First-principles data

With SevenNet-l3i5 (machine-learned potential), we obtain for Hf1 O6 Pb2 Sr1 (Fm3̄m) an E_form of -1.7 eV atom⁻¹.